First-principles data

RPBE predicts that Ti2AlN (space group P63/mmc) (MAX-phase structure, in shear on (0001) along [2-1-10], other stresses relaxed) (remark: the same calculation in r2SCAN missed its lab check) has a theoretical shear strength at the first true-stress peak of 12.6 GPa. r²SCAN predicts that Ag3Sn (space group Pmmn) (D0a, b < c < a, (010)[100] shear, other stress components relaxed) (remark: this method missed its lab check) has a theoretical shear strength at the first true-stress peak of 2.66 GPa and a theoretical shear strength normalised by the shear modulus of 0.083. GGA-PBEsol predicts that Co (space group P63/mmc) (pure shear stress on the (11-22) plane in the [-1-123] direction) (remark: this method missed its lab check; the functionals may not fail in the same way) has a theoretical shear strength at the first true-stress peak of 12.7 GPa and a theoretical shear strength normalised by the shear modulus of 0.089.